## orthorhombic Li12Au4SO11 [Amm2]
PET-MAD-S 1.6 (machine-learned potential) results
average volume per atom: 11.2 Å^3/atom

## rhombohedral NaLiNb2O6 [R3], uniaxial ε_[0001] = +3%, ε_⊥ = 0
DFT (PBE) results
harmonic average of the effective mass of holes over crystal directions: 2.781 m0
strain energy: 5.141 meV/atom
uniaxial stress σ (positive in tension): 4.988 GPa

## rhombohedral InAlAsSb [R3m]
PET-OMAD-S (machine-learned potential) results
remark: without LO-TO splitting
highest optical phonon frequency at Γ: 339 cm^-1

## Ge2ZrSiO6 [Pmm2]
mBJ results
harmonic average of the effective mass of holes over crystal directions: 0.713 m0

## trigonal MgZn3Se4 [P3m1]
SevenNet-l3i5 (machine-learned potential) results
stiffness matrix element C44: 14.72 GPa
Poisson's ratio (Voigt–Reuss–Hill average): 0.344
isotropic aggregate V_P: 4.098 km/s
polycrystalline transverse sound velocity: 2.001 km/s
Debye temperature from elastic constants: 230.3 K

## CuPt-ordered GaAlAs2 [R3m], uniaxial strain ε = +1.2% along [0001]
GW (G₀W₀@PBE) results
calculated energy band gap: 1.65 eV

## tetragonal CaSrZr2O6 [P4/mmm], under 20 GPa
DFT (PBEsol) results
cell parameter a: 3.985 Å
unit-cell edge length c: 7.968 Å
crystallographic density D_x: 5.331 g/cc
average distance from each atom to its closest neighbor: 2.152 Å
shortest bond length from O to its first coordination sphere: 1.977 Å
maximum first-shell bond length around oxygen: 2.007 Å

## SbNbC2, freestanding sheet, +2.4% in-plane uniaxial strain perpendicular to the shortest lattice vector
GLLB-SC results
harmonic average of the effective mass of holes over crystal directions: 0.822 m0